Simulation summary

YAgSe2 (P-421m) by DFT-r2SCAN -> V/N 24.6 Å³ per atom
BaAuTl3 (I4mm) by DFT-PBEsol -> V/N 29.2 Å³ per atom